{"formula": "FrTl3I4", "sg": "Cmmm", "case": "Cd substituting for Tl (site 1 of 2), 1 in 12", "xc": "r2SCAN", "calculated maximum bandgap in the neighbourhood of the Fermi energy [eV]": 1.806, "calculated E_LUMO − E_HOMO [eV]": 0.547}
{"formula": "Zn3Cd5S8", "sg": "Pm", "xc": "HSE06", "ΔE_mix vs. R3m CdS and R3m ZnS [meV per atom]": 16.54}
{"formula": "Ca4Cu", "sg": "P-1", "xc": "LDA", "N(E) within ~0.4 eV of E_F [states/eV per atom]": 1.024}
{"formula": "Ta6W5Ru", "sg": "Immm", "case": "neutral H interstitial, 24-atom cell, from the pure elements", "xc": "r2SCAN", "E_f [eV]": 0.10}
{"formula": "monoclinic Cu2SiS3", "sg": "Cc", "case": "iron substituting for silicon, substitution level 1/6", "xc": "HSE06", "calculated E_LUMO − E_HOMO [eV]": 0.000, "total magnetic moment per cell [Bohr magnetons]": 4, "maximum atom-resolved spin moment [Bohr magnetons]": 3.733}
{"formula": "YSc2InN", "sg": "P4/mmm", "case": "neutral hydrogen interstitial defect, 30 atoms per supercell", "xc": "r2SCAN", "N(E) within ~0.4 eV of E_F [states/eV per atom]": 0.445}
{"formula": "RbKLi2Se2", "sg": "P4mm", "case": "arsenic substituting for selenium (site 2 of 2), substitution level 1/8", "xc": "r2SCAN", "total magnetic moment per cell [Bohr magnetons]": 1, "maximum atom-resolved spin moment [Bohr magnetons]": 0.446}
{"formula": "alpha-SnO", "case": "cobalt substituting for tin, substitution level 1/16", "xc": "rVV10", "remark": "doubtful: the run may have ended in a false, metastable or unconverged electronic or spin state", "energy of substitution [eV]": 1.90}
{"formula": "Ta7NbC4", "sg": "Pm", "xc": "r2SCAN", "mean separation ⟨d⟩ between niobium and its 3 closest neighbors [Å]": 2.187, "mean separation ⟨d⟩ between tantalum and its 3 closest neighbors [Å]": 2.187}
{"formula": "NaYSSe", "sg": "R3m", "xc": "PBEsol", "average volume per atom [Å³ per atom]": 23.5}
{"formula": "(100) Ag2ZnIn surface", "sg": "I4/mmm", "case": "t_film = 4.1 Å", "xc": "HSE06", "remark": "doubtful: it includes the strain energy of another functional's geometry", "γ_surf [J/m^2]": 0.72}
{"formula": "FePd2Au", "sg": "P4/mmm", "xc": "PBEsol", "lattice constant a [Å]": 2.767, "unit-cell parameter c [Å]": 7.581}
{"formula": "CdHgZn2Se4", "sg": "P1", "case": "copper substituting for zinc (site 2 of 2), substitution level 1/8", "xc": "optPBE-vdW", "calculated maximum bandgap in the neighbourhood of the Fermi energy [eV]": 0.237, "calculated E_LUMO − E_HOMO [eV]": 0.000}
{"formula": "HfPd3Te7Se", "sg": "P3m1", "case": "bromine substituting for tellurium (site 2 of 7), substitution level 1/21", "xc": "rVV10", "energy of substitution [eV]": -0.67}
{"formula": "SrCaTi2O6", "sg": "I-42m", "xc": "HSE06", "calculated E_g^dir [eV]": 3.605}
{"formula": "Ga5NAs4", "sg": "Imm2", "case": "neutral gallium vacancy defect (next to 1 N), 30 atoms per supercell", "xc": "HSE12s", "N(E) within ~0.4 eV of E_F [states/eV per atom]": 0.212}
{"formula": "(100) Zr3Ta2C5 surface", "sg": "C2/m", "case": "t_film = 14.0 Å", "xc": "HSE06", "N(E) within ~0.2 eV of E_F [states/eV per atom]": 0.282}
{"formula": "Ag2Cu3NiSn2", "sg": "Pmm2", "case": "neutral nickel antisite on the copper site (next to 4 Ag, 4 Cu and 4 Sn), 32-atom cell, μ_i = μ_i(pure element)", "xc": "BLYP", "remark": "doubtful: it includes the strain energy of another functional's geometry", "E_f [eV]": -0.15}
{"formula": "Ti5Si3", "sg": "P63/mcm", "case": "Hf substituting for Ti (8-fold site), 1 in 30", "xc": "r2SCAN", "N(E) within ~0.4 eV of E_F [states/eV per atom]": 0.640}
{"formula": "thortveitite-type Ca2As2O7", "sg": "C2/m", "case": "(110) surface, 5.5 Å film", "xc": "PBEsol+D3(BJ)", "remark": "doubtful: the cells may differ in a second way, such as a distortion that only some of them made, so their differences needn't come from the stated change", "electron affinity [eV]": 2.90}
{"formula": "TaIrRhZn", "sg": "I-4m2", "case": "neutral Ta-on-Zn antisite, 32-atom cell, from the pure elements", "xc": "PBEsol", "E_f [eV]": 0.69}
{"formula": "Ag7Au2", "sg": "C2/m", "xc": "EAM (force field)", "average volume per atom [Å³ per atom]": 17.0}
{"formula": "CrFe2Ni5", "sg": "I4/mmm", "xc": "PBEsol", "remark": "doubtful", "magnetic moment per atom [Bohr magnetons per atom]": 0.66}
{"formula": "CsSc2F7", "sg": "Cmmm", "case": "neutral fluorine vacancy defect (site 3 of 3), 30 atoms per supercell", "xc": "r²SCAN+D3(BJ)", "total magnetic moment per cell [Bohr magnetons]": 1, "maximum atom-resolved spin moment [Bohr magnetons]": 0.143}